First-principles data

| Formula | Symmetry | Theory | 2p orbital population per C atom (occupied states) | Occupied C 2p band center relative to the valence band maximum [eV] | 1s orbital population per H atom (occupied states) | Occupied H 1s band center relative to the valence band maximum [eV] | 2p orbital population per O atom (occupied states) | Occupied O 2p band center relative to the valence band maximum [eV] |
|---|---|---|---|---|---|---|---|---|
| C$_{10}$H$_7$ClN$_4$O$_7$ | P-1 | r2SCAN+rVV10 | 2.4 | -5.02 | 0.6 | -5.30 | 4.5 | -3.28 |